According to PBEsol on r2SCAN geometries, P substituted at the Mo position in non-crystalline Mo₂C (averaged over sites) (remark: not checked against measurements; a learned potential made the glass; some hops end in hardly any well; some hops don't start from their lowest state; sites were chosen for an easy hop of the host's atom) has a migration barrier into a neighboring Mo vacancy of 0.98 eV.